At the PBE level, orthorhombic Sr2TiSnO6 (space group Pmm2) shows a volume of 13 Å³ per atom.

According to PET-OMat-S (machine-learned potential), hexagonal Nb2ZrC (space group P63/mmc) has a volume of 17 Å³ per atom.

According to PBEsol, tetragonal Zn2Bi (space group I41/amd) has a volume of 20 Å³ per atom.

At the r²SCAN level, Pd2PtCo3O6 (space group C2/m) shows a volume of 10 Å³ per atom.